First-principles data

crystal; space group; system; functional; remark; result
triclinic In2Te5; P1, #1; Mn-on-In substitution (Mn(In)) (site 2 of 2), 1 in 8; r2SCAN+rVV10; -; "total spin moment m_s of the cell 4 μB; largest atomic spin magnetic moment 4.202 μB"
rhombohedral CdAt2; R-3m, #166; neutral vacant Cd site (Va(Cd)) (site 1 of 2), 24-atom cell; mBJ; -; "total spin moment m_s of the cell 2 μB; largest atomic spin magnetic moment 0.289 μB"
GaAl5P4As2; Cm; neutral Ga-on-As antisite (next to 2 Al and 2 Ga), 36-atom cell; PBEsol; doubtful; "total spin moment m_s of the cell 0.499 μB; largest atomic spin magnetic moment 0.086 μB"
orthorhombic MnLi2SiO4; Pmn21, #31; neutral vacant O site (Va(O)) (site 1 of 3), 32-atom cell; r2SCAN+rVV10; -; "total spin moment m_s of the cell 20 μB; largest atomic spin magnetic moment 4.202 μB"
2H-WSe2; -; Ru-on-W substitution (Ru(W)), 1 in 8; rev-vdW-DF2; doubtful: the moment doesn't fit the electron count, so bands are partly filled on this k-mesh; "total spin moment m_s of the cell 0.700 μB; largest atomic spin magnetic moment 0.323 μB"
ScCo; Pm-3m; Hf substituting for Sc, 1 in 16; AM05; doubtful: the moment doesn't fit the electron count, so bands are partly filled on this k-mesh; "total spin moment m_s of the cell 1.966 μB; largest atomic spin magnetic moment 0.211 μB"
hexagonal BaTiO3; P63/mmc; Bi substituting for Ti (site 1 of 2), 1 in 6; r²SCAN; -; "total spin moment m_s of the cell 1 μB; largest atomic spin magnetic moment 0.167 μB"
ZrGeSiN4; I212121; Al substituting for Ge, 1 in 4; r2SCAN+D3(BJ); -; "total spin moment m_s of the cell 0.924 μB; largest atomic spin magnetic moment 0.210 μB"
trigonal MnRbO6I; P312, #149; neutral H interstitial (H(i)), 27-atom cell; LAK; -; "total spin moment m_s of the cell 8 μB; largest atomic spin magnetic moment 2.720 μB"
Ba2BiTaO6; C2/m; Ru substituting for Ta, 1 in 4; PBEsol; -; "total spin moment m_s of the cell 3 μB; largest atomic spin magnetic moment 1.659 μB"
LiNbO3-type TiZnO3; R3c, #161; Mg-on-Ti substitution (Mg(Ti)), 25% Mg; mBJ; -; "total spin moment m_s of the cell 2 μB; largest atomic spin magnetic moment 0.503 μB"
Ba2LuBiO6; R-3; Sn substituting for Bi, 1 in 4; r²SCAN; -; "total spin moment m_s of the cell 0.999 μB; largest atomic spin magnetic moment 0.090 μB"
epsilon-Fe; -; Si at a substitutional site (Si(Fe)), 1 in 36; r²SCAN; doubtful: the cells may be in different spin or electronic states, so their differences needn't come from the stated change; total spin moment m_s of the cell 88.75 μB
tetragonal HgCd3Te4; I-42m, #121; Bi-on-Te substitution (Bi(Te)), 1 in 16; LDA; doubtful; "total spin moment m_s of the cell 0.212 μB; largest atomic spin magnetic moment 0.077 μB"
UCdO4; Cmmm; neutral U-on-Cd antisite, 24-atom cell; r²SCAN; -; "total spin moment m_s of the cell 4 μB; largest atomic spin magnetic moment 0.891 μB"
rhombohedral Ba4SiGe; R-3m, #166; neutral vacant Ba site (Va(Ba)) (next to 3 Ge and 1 Si), 24-atom cell; r2SCAN+D3(BJ)-ATM; doubtful: the moment doesn't fit the electron count, so bands are partly filled on this k-mesh; "total spin moment m_s of the cell 0.663 μB; largest atomic spin magnetic moment 0.071 μB"